[r2SCAN] Ti₅Mn₄Au [No. 123], neutral V_Au defect, Au-rich: unrelaxed formation energy = 1.89 eV, change of net moment = 0.5 μB
[r2SCAN] monoclinic ZrO2 [P21/c], N on O's site next to a vacancy of O (remark: N_O–v_O(+6) may not be converged): binding energy (positive if they attract) (N_O(+4) + v_O(+2) → N_O–v_O(+6)) = -0.68 eV
[r²SCAN+U] Ni₀.₂₅Co₀.₇₅Ta₂O₆ [No. 136], random mixed crystal: energy of formation = -2.8 eV per atom
[r²SCAN with HSE06 band edges] Na₃AgO₂ [No. 72], C_O defect, in the growth that favours it most: formation energy with Fermi level in mid gap = 9.06 eV
[r2SCAN] cubic Hf3N4 [I-43d], (100) surface, ending in half a plane of Hf over 2 N: outer atoms move out from slab middle (Hf) = -0.18 Å
[r²SCAN with HSE06 band edges] In₂(CN₂)₃ [No. 167], Zn_In defect (remark: further charges may be stable): unpaired electrons (charge 0) = 1, unpaired electrons (charge -1) = 0.00
[r2SCAN] La₃Os₂O₁₀(001) surface [No. 12], Os termination above 2 O, O, O, 2 La, O, O, 2 O, Os and O, from the bulk band edges: electron affinity = 6.0 eV
[r2SCAN] LaZnB5O10 [P21/c], (001) surface, ending in BO (out of BO2) over O (out of BO2) and B, from the bulk band edges: ionization potential = 7.5 eV